one Ir atom filling a single Ru vacancy 1.3 Å beneath the Al-terminated (100) facet of RuAl by BEEF-vdW on rescaled rev-vdW-DF2 geometries (remark: the same calculation in rev-vdW-DF2 missed its lab check on pure metals) -> E$_f$(Ir_Ru) with respect to solid Ir and Ru -0.58 eV
gas-phase dissociation ZrF4(OH2)⁺ (in loosely held pieces) → ZrF4⁺ + H2O by ωB97M-V//ωB97X-D3(BJ) (remark: not checked against measurements; DFT may falsely share the charge between the ion's pieces) -> fragmentation energy at 0 K 2.70 eV
Σ19 (116)[1$\bar{1}$0] symmetric tilt bicrystal of bcc Mo with Al at the grain boundary, solute in place of Mo, solute density per area 3.27 nm⁻² by PBEsol + Landauer transport (remark: the same calculation in r2SCAN missed its lab check on pure metals' clean boundaries; may not be converged) -> additional specific resistance due to the solute 0.052 fΩ m², resistance–area product (RA) 0.872 fΩ m², mean electron reflection probability 52.6 %, Landauer–Büttiker conductance per unit area 0.6036 ×10¹⁵ S/m²
ZB indium phosphide, $\mathrm{W_{i}}$ by DFT-HSE06 (remark: a lower state may be missing; a charge may not be stable; a further charge may be stable; this method missed its lab check) -> max. stable charge state q 4 e
(0001)-oriented β-Si$_3$N$_4$ with surface concentrations of 6.0 × 10¹⁴ NH$_2$/cm² and 6.0 × 10¹⁴ NH/cm², surface N atom (bonded to 2 H and Si, and to Br of the adsorbate; donating an H bond to N; level with the adsorbate-free surface's top heavy atom) beside intact adsorbed Br2, adsorption density 0.67 nm⁻² by r²SCAN ΔSCF on r²SCAN+rVV10 geometries (remark: its lab check passed, but had no case like this) -> N 1s core-level binding energy (CLBE, from the surface's pre-adsorption vacuum level, aligned to one measured peak) 402.75 eV, binding energy offset of the nitrogen 1s photoemission peak from the substrate's own peak 2.33 eV, initial-state contribution to the substrate-referenced nitrogen 1s binding-energy shift 2.27 eV, screening component of the substrate-referenced nitrogen 1s binding-energy shift 0.06 eV
arsenic triselenide [C2/m, No. 12], $\mathrm{Sb_{Se}}$, Wyckoff letter i, multiplicity 4, bonded to 3 As, mean bond length 2.58 Å by r²SCAN+rVV10 with HSE06 band edges (remark: a charge may not be stable; this method missed its lab check) -> ε(3+/+) − E$_v$ 0.25 eV, E$_c$ − ε(3+/+) 0.81 eV
gas-phase dissociative electron attachment e⁻ + AlMe2(OiPr) → AlMe2⁻ + OiPr by PBE0-D3(BJ)//ωB97X-D3(BJ) (remark: not checked against measurements) -> thermochemical threshold at 0 K 4.02 eV
ZnO (hexagonal, P63mc) with 6.25% B occupancy on the Zn site (2.6×10²¹ cm⁻³), neutral dopants in a periodic supercell, undoped r2SCAN lattice parameters by DFT-r2SCAN (remark: the same calculation in HSE06 missed its lab check) -> optical effective mass change with SOC relative to the value without SOC (undoped host, rigid bands, equal electron count) 0.0 %
gas-phase reaction HN(CH3)2 + Si(NH2)4 → NH3 + Si(NH2)3(N(CH3)2), second reactant: a molecular model of an amino group; surface modeled: silicon nitride by ωB97X-D3(BJ) -> molar activation entropy from infinitely separated reactants along the singlet reaction path at 1 bar and 298 K -177.7 J/(mol K), ZPE correction to the singlet barrier height measured from the isolated reactants -3.4 kJ/mol
rutile TiO2 with 1 Ga for Ti and 1 interstitial H in 16 formula units, lowest arrangement found, stress-free, space group P1, the ideal rutile cell's axes a ≤ b by r²SCAN+rVV10 (remark: not checked against measurements; the rutile cell can't hold a distortion that may lower it; the cell is polar, so this may be a frozen ferroelectric's response; undoped rutile TiO2 comes out much too soft; includes local shifts around the defects) -> P$_{ion}$ (formal charges) 2.4 μC/cm²
O_i defect in amorphous In-Ga-Zn oxide, cation ratio In:Ga:Zn = 1:1:2, charge -2, as an oxide ion, with O bonded to Zn at 1.90 Å, Ga at 2.03 Å, Zn at 2.07 Å, In at 2.17 Å by DFT-r2SCAN (remark: a learned potential made the glass) -> wavenumber of the highest harmonic normal mode of the defect in a frozen host 579 1/cm, Bader charge q$_{Bader}$ of that O -1.29 e
the gas-phase ion-pair formation e⁻ + CH2FCHF → C2H3F⁺ + F⁻ + e⁻, parent molecule: 1,2-difluoroethyl radical by ωB97M-V//ωB97X-D3(BJ) (remark: not checked against measurements) -> thermochemical threshold at 0 K 8.73 eV
gas-phase reaction Zn(CF3)Cl → ZnCl + CF3 by a collision-limit estimate on PBE0-D3(BJ) (remark: not checked against measurements) -> log10 of an upper bound on the high-pressure rate constant in s⁻¹ at 200 °C -12.2, log10 of an upper bound on the high-pressure rate constant in s⁻¹ at 300 °C -6.9, log10 of an upper bound on the high-pressure rate constant in s⁻¹ at 400 °C -3.2
monoclinic ZrO2 [P21/c], Sr on Zr's site, charge -2 by DFT-r2SCAN -> average Bader charge of 4 Zr atoms 3.5 Å from the defect center 2.65 e, atoms-in-molecules (AIM) charge of one zirconium atom 3.6 Å from the defect's center 2.65 e, atoms-in-molecules (AIM) charge of one oxygen atom 3.6 Å from the defect's center -1.30 e, atoms-in-molecules (AIM) charge of one zirconium atom 4.0 Å from the defect's center 2.63 e, atoms-in-molecules (AIM) charge of one oxygen atom 4.7 Å from the defect's center -1.36 e
hcp-Ru Σ7 (0001) twist GB with Mo at the boundary, GB solute coverage = 0.75 atoms nm⁻² by DFT-r2SCAN (remark: this method missed its lab check) -> minimum segregation energy over all sites, relative to the most stable bulk Ru site (negative if bound) -0.14 eV
Mg-doped layered hexagonal ZnO (33.3% of cation sites, layers held flat), wz (0001) in-plane lattice, ε$_∥$ = +3%, 1 SQS, Zn$_{32}$Mg$_{16}$O$_{48}$ by DFT-PBEsol (remark: not checked against measurements) -> relative energy (wurtzite film = 0) 64.0 meV per formula unit